Simulation summary

formula; symmetry; system; theory; result
Sc3P2; P4/m; -0.5% biaxial strain in the (001) plane; SevenNet-l3i5 (machine-learned potential); "strain energy per atom 0.496 meV atom⁻¹; direction-averaged in-plane stress σ_ip (positive for tension) -0.845 GPa"
ordered Al₀.₅Ga₁.₅NP; P3m1; (0001) plane strained biaxially by +1.6%; PET-OMat-S (machine-learned potential); "strain energy per atom 4.989 meV atom⁻¹; direction-averaged in-plane stress σ_ip (positive for tension) 3.044 GPa"
In2Ge2O7; Fd-3m; +2.4% uniaxial strain along [111]; MACE-MPA-0 (machine-learned potential); "strain energy per atom 2.948 meV atom⁻¹; uniaxial normal stress (compression negative) 3.458 GPa"
CrHf4NbN6; P-3m1; +2.4% uniaxial strain along [0001], other dimensions held; PET-OMat-S (machine-learned potential); "strain energy per atom 6.611 meV atom⁻¹; uniaxial normal stress (compression negative) 7.845 GPa"